First-principles data

crystal & symmetry & system & method & computed widest gap near the Fermi level [eV] & computed gap between filled and empty levels [eV] \\
\hline
ZrHf$_{2}$Ba$_{3}$O$_{9}$ & P$\bar{3}$m1, no. 164 & neutral barium vacancy (site 2 of 2), 45-atom cell & r²SCAN & 4.101 & 0.000 \\